First-principles data

SiF2 adsorbed on Si(100)-(2×1), with one OH and one H on each dimer, and every OH on the same side of the row, coverage 0.85 per nm², reacted: SiOHF2 (with OH from the surface, on Si)
functional: RPBE-D3//r²SCAN+rVV10
remark: not checked against measurements; other products may be lower
reactive adsorption energy from the gas (negative if exothermic): -2.21 eV

AlHMe2 adsorbed on TiN(111), with a full layer of NH in the places of the next N, coverage 1.08 per nm², reacted: split into AlC2H6 (on N) and H (on N), 1 Al-H bond opened
functional: r²SCAN+rVV10
remark: not checked against measurements; an idealized termination; counts from the monomer, though the vapour can be largely dimers; other products may be lower
reactive adsorption energy from the gas (negative if exothermic): -1.47 eV

hexafluorobutadiene adsorbed on AlN(0001), with NH2 on three in four of the top Al atoms and NH3 on the rest, coverage 1.00 per nm², reacted: split into C4HF5 (with H from the surface, on N) and F (unbound), 1 C-F bond opened
functional: rev-vdW-DF2//r²SCAN+rVV10
remark: not checked against measurements; the slab has an unscreened polarization field; other products may be lower
reactive adsorption energy from the gas (negative if exothermic): -2.30 eV

dried amorphous SiO2 with strained, exposed Si sites, 1.4 free OH/nm² and adsorbed HfCl4, coverage 0.69 per nm², reacted: split into HfCl3 (on O) and Cl (on Si), 1 Hf-Cl bond opened
functional: rev-vdW-DF2//r²SCAN+rVV10
remark: the same calculation in r2SCAN+rVV10 missed its lab check; one small patch, and a learned potential made the glass; the surface is metastable, as it has a lower form; other products may be lower
reactive adsorption energy from the gas (negative if exothermic): -2.61 eV

MeSH adsorbed on bare Rh(111), coverage 1.01 per nm², reacted: split into CH3S (on Rh) and H (on Rh), 1 S-H bond opened
functional: r²SCAN+rVV10
remark: this method missed its lab check; other products may be lower
reactive adsorption energy from the gas (negative if exothermic): -2.77 eV

hexafluoroacetylacetone (enol) adsorbed on Si0.5Ge0.5(100), with OH on each dimer's Si and H on its Ge, on alternate sides of the row, coverage 0.82 per nm², reacted: 1 of its O on 1 Si, 1 of its C on 1 Ge, inserted into a surface bond, and in the surface 1 Ge-Si bond opened
functional: ωB97M-V//r²SCAN+rVV10
remark: not checked against measurements; one random arrangement of the alloy; other products may be lower
reactive adsorption energy from the gas (negative if exothermic): -1.70 eV

NH3 on GaN(0001) with the top Ga atoms 75% OH- and 25% H2O-covered, coverage 0.95 per nm², reacted: NH4 (with H from the surface, unbound)
functional: HSE06-D3//r²SCAN+rVV10
remark: not checked against measurements; the slab has an unscreened polarization field; the surface is metastable, as it has a lower form; other products may be lower
reactive adsorption energy from the gas (negative if exothermic): -0.97 eV

H2O on clean diamond(100) with an (2×1) reconstruction of unbuckled dimers, coverage 0.99 per nm², reacted: split into OH (on C) and H (on C), 1 O-H bond opened
functional: rev-vdW-DF2//r²SCAN+rVV10
remark: the same calculation in r2SCAN+rVV10 missed its lab check; other products may be lower
reactive adsorption energy from the gas (negative if exothermic): -3.09 eV

trimethyl(pyrrolidino)silane adsorbed on hydroxylated anatase TiO2(001), with 4.7 terminal OH per nm², coverage 0.78 per nm², reacted: SiC7H18N (with H from the surface, unbound)
functional: RPBE-D3//r²SCAN+rVV10
remark: not checked against measurements; the real surface's reconstruction is left out; other products may be lower
reactive adsorption energy from the gas (negative if exothermic): -1.53 eV

WCl5 adsorption complex on clean W(110), coverage 0.88 per nm², reacted: split into WCl3 (on W) and 2 × Cl (on W), 2 W-Cl bonds opened
functional: r²SCAN+rVV10
remark: this method missed its lab check; other products may be lower
reactive adsorption energy from the gas (negative if exothermic): -7.17 eV

O3 on O-precovered Ir(111) (quarter monolayer, fcc hollows, 2×2 periodicity), coverage 0.98 per nm², reacted: split into O2 (on Ir) and O (on Ir), 1 O-O bond opened
functional: r²SCAN+rVV10
remark: not checked against measurements; other products may be lower
reactive adsorption energy from the gas (negative if exothermic): -4.63 eV

PhSH adsorbed on bare Ru(0001), coverage 0.99 per nm², reacted: split into C6H5S (on Ru) and H (on Ru), 1 S-H bond opened
functional: vdW-DF2
remark: the same calculation in r2SCAN+rVV10 missed its lab check; other products may be lower
reactive adsorption energy from the gas (negative if exothermic): -2.18 eV